Computed values

| Formula | Functional | Remark | Upper-limit estimate of log10(k∞ / s⁻¹) at T = 200 °C | Upper-limit estimate of log10(k∞ / s⁻¹) at T = 300 °C | Upper-limit estimate of log10(k∞ / s⁻¹) at T = 400 °C |
|---|---|---|---|---|---|
| the gas-phase reaction AlCl2(OSiH3) → AlCl(OSiH3) + Cl | a collision-limit estimate on CCSD(T)//PBE0-D3(BJ) | not checked against measurements | -36.1 | -26.8 | -20.2 |